We ran r2SCAN on CaSc2BC3 (space group Cmcm) and found that its calculated density is 3.14 g/cc, its signed distance to the hull of all other phases (positive above) is 309 meV atom⁻¹ and its cohesive energy is 5.86 eV atom⁻¹. When Al₂O(TeO₃)₂ (space group P-3m1, trigonal) is calculated with r2SCAN, the calculated density is 3.23 g/cc, the signed distance to the hull of all other phases (positive above) is 136 meV atom⁻¹ and the cohesive energy is 4.83 eV atom⁻¹. When Hf11C8Cl6 (space group P3m1) is calculated with r2SCAN, the calculated density is 9.43 g/cc, the signed distance to the hull of all other phases (positive above) is 20 meV atom⁻¹, the cohesive energy is 6.98 eV atom⁻¹ and the D(E_F) is 0.33 per eV per atom. When CoNiBe₂ (space group Fm-3m, cubic) is calculated with r2SCAN+rVV10, the calculated density is 6.64 g/cc, the signed distance to the hull of all other phases (positive above) is -2 meV atom⁻¹, the cohesive energy is 4.77 eV atom⁻¹ and the D(E_F) is 0.33 per eV per atom. Experiment gives HfB2 (P6/mmm) a density of 11.2 g/cm³ (ceramic, bulk density) and a cohesive energy of 7.24 eV per atom (hexagonal, atomization energy from thermochemical data at 298 K). We ran r2SCAN+rVV10 on AlB2-type hafnium diboride and found that its calculated density is 11.27 g/cc, its signed distance to the hull of all other phases (positive above) is -276 meV atom⁻¹, its cohesive energy is 7.53 eV atom⁻¹ and its D(E_F) is 0.09 per eV per atom. When Ca5La3Cu8O16 (space group P4/mmm) is calculated with r2SCAN, the calculated density is 5.77 g/cc, the signed distance to the hull of all other phases (positive above) is 53 meV atom⁻¹, the cohesive energy is 5.24 eV atom⁻¹ and the D(E_F) is 0.15 per eV per atom. We ran r2SCAN on LiBe₂AlS₄ (space group Pc, monoclinic) and found that its calculated density is 2.23 g/cc, its signed distance to the hull of all other phases (positive above) is 38 meV atom⁻¹ and its cohesive energy is 4.38 eV atom⁻¹. We ran r2SCAN+rVV10 on BaSn₂Te₂Se (space group I4/mmm, tetragonal) and found that its calculated density is 5.85 g/cc, its signed distance to the hull of all other phases (positive above) is 51 meV atom⁻¹ and its cohesive energy is 3.75 eV atom⁻¹. In experiments on Ba2ScSbO6 (tetragonal), the density is 6.54 g/cm³. We ran r2SCAN on Ba₂ScSbO₆ (space group Fm-3m, cubic) and found that its calculated density is 6.42 g/cc, its signed distance to the hull of all other phases (positive above) is -126 meV atom⁻¹ and its cohesive energy is 5.72 eV atom⁻¹. When CsGaP2 (space group P-421m) is calculated with LDA, the calculated density is 4.11 g/cc and the signed distance to the hull of all other phases (positive above) is 21 meV atom⁻¹. When WC-type osmium monoboride is calculated with r2SCAN, the calculated density is 16.18 g/cc, the cohesive energy is 7.42 eV atom⁻¹ and the D(E_F) is 0.237 per eV per atom. When BeGeAs2 (space group I-42d) is calculated with r2SCAN, the calculated density is 4.86 g/cc, the signed distance to the hull of all other phases (positive above) is -66 meV atom⁻¹ and the cohesive energy is 3.60 eV atom⁻¹. When Nb₂MoSe (space group P4/nmm, tetragonal) is calculated with PBEsol, the calculated density is 8.50 g/cc, the signed distance to the hull of all other phases (positive above) is 99 meV atom⁻¹ and the D(E_F) is 0.79 per eV per atom. We ran r2SCAN+rVV10 on LaIn₁₄As (space group P4/mmm, tetragonal) and found that its calculated density is 7.29 g/cc, its cohesive energy is 2.98 eV atom⁻¹ and its D(E_F) is 0.39 per eV per atom. When spinel ZnSc₂O₄ is calculated with r2SCAN, the calculated density is 4.38 g/cc, the signed distance to the hull of all other phases (positive above) is 40 meV atom⁻¹ and the cohesive energy is 6.15 eV atom⁻¹. We ran r2SCAN on Ca₂Lu₃N₄ (space group P-3m1, trigonal) and found that its calculated density is 7.42 g/cc, its signed distance to the hull of all other phases (positive above) is 22 meV atom⁻¹, its cohesive energy is 5.66 eV atom⁻¹ and its D(E_F) is 0.07 per eV per atom.